Simulation summary

amorphous Al57Si23Mg20 oxide
functional: r2SCAN with HSE06's shift
remark: a learned potential made the glass
calculated Tauc optical gap: 5.653 eV
RI at 633 nm: 1.610

non-crystalline Hf25.3Ti4.7Zr3.3O66.7
functional: r2SCAN with HSE06's shift
remark: a learned potential made the glass
calculated Tauc optical gap: 4.374 eV
RI at 633 nm: 2.148

non-crystalline Si–Al–Zr–O–N (24.7 at.% Si, 12.1 at.% Al, 3.6 at.% Zr, 29.2 at.% O and 30.4 at.% N)
functional: r2SCAN with HSE06's shift
remark: a learned potential made the glass
calculated Tauc optical gap: 4.042 eV
RI at 633 nm: 1.891

non-crystalline GeSiTeSe (atomic ratio Ge:Si:Te:Se = 5:7:61:27)
functional: r2SCAN with HSE06's shift
remark: a learned potential made the glass; this method failed a lab check: Tauc gap, between like materials
calculated Tauc optical gap: 0.735 eV